Computed values

Ca3LaSe4 (Cmmm), -2.25% uniaxial strain along [010] by r²SCAN → atomic volume 26.3 Å³/atom
Ga4PBi3 (P-43m) by GGA-PBEsol → atomic volume 28.4 Å³/atom
GaAlBSb3 (Cc), P1 order with 71% unlike pairs by r²SCAN → effective mass of electrons 0.28 m0
Fe3Al5 (Cmmm) by GGA-PBEsol → computed bandgap 0.00 eV
Ag2CdSiS2Se2 (C2), ε_biax = -1.6% in the (001) plane by PET-MAD-S 1.6 (machine-learned potential) → atomic volume 23.6 Å³/atom
FeCo6Pt7 (C2/m) by GGA-PBEsol → computed bandgap 0.00 eV
BaCrO4 (I41/a) by r²SCAN → effective mass of electrons 3.62 m0
Hf3SSeTe4 (P3m1) by mTASK → density of states within about 0.2 eV of the Fermi energy 0.078 states/eV per atom